{"compound": "Nb2VC2", "space_group": "C2/m", "method": "r2SCAN+D3(BJ)-ATM+SOC", "density of states within about 0.2 eV of the Fermi level [states/eV per atom]": 0.406}
{"compound": "MoVS4", "space_group": "Cm", "system": "sheet, 2 layers", "method": "HSE06+D3(BJ)", "density of states within about 0.2 eV of the Fermi level [states/eV per atom]": 0.300}
{"compound": "Ta2Te3", "space_group": "C2/m", "system": "atomically thin sheet, 1-layer-thick film", "method": "HSE06+D3(BJ)", "density of states within about 0.2 eV of the Fermi level [states/eV per atom]": 0.317}
{"compound": "Hf3Cr2N5", "space_group": "I4/mmm", "system": "(110) surface, 8.8 Å film", "method": "DFT-PBEsol", "density of states within about 0.2 eV of the Fermi level [states/eV per atom]": 0.251, "largest spin moment on one atom [μB]": 2.934}
{"compound": "BaCd", "system": "(110) slab, approx. thickness 9 Å, Sr instead of the outermost Ba", "method": "DFT-HSE06", "density of states within about 0.2 eV of the Fermi level [states/eV per atom]": 0.622}
{"compound": "Y5InSe4", "space_group": "I4/m", "system": "(1 0 0) facet, film thickness 9.2 Å", "method": "r2SCAN+D3(BJ)-ATM", "density of states within about 0.2 eV of the Fermi level [states/eV per atom]": 0.403}
{"compound": "HfTaGe", "space_group": "P4/nmm", "system": "(001) surface, 7.4 Å film", "method": "r2SCAN+SOC", "density of states within about 0.2 eV of the Fermi level [states/eV per atom]": 1.337}
{"compound": "ScNiAl2", "space_group": "Cmcm", "system": "(001) surface, 6.6 Å film", "method": "r2SCAN+rVV10", "density of states within about 0.2 eV of the Fermi level [states/eV per atom]": 0.700}
{"compound": "GeSiC", "space_group": "Cm", "system": "(0 1 0) facet, film thickness 9.9 Å", "method": "DFT-r2SCAN", "remark": "doubtful: the cells may differ in a second way, such as a distortion that only some of them made, so their differences needn't come from the stated change", "density of states within about 0.2 eV of the Fermi level [states/eV per atom]": 0.149}
{"compound": "BaRh2In", "space_group": "P63/mmc", "system": "(10-10) facet, film thickness 4.0 Å", "method": "DFT-r2SCAN", "remark": "doubtful", "density of states within about 0.2 eV of the Fermi level [states/eV per atom]": 1.192}
{"compound": "NbPtCu", "system": "(11-20) film, about 9 Å thick, with Li for the outermost Cu", "method": "DFT-r2SCAN", "density of states within about 0.2 eV of the Fermi level [states/eV per atom]": 0.899}
{"compound": "YZrPSe", "space_group": "R3m", "system": "(11-20) facet, film thickness 7.5 Å", "method": "DFT-PBEsol", "density of states within about 0.2 eV of the Fermi level [states/eV per atom]": 0.532}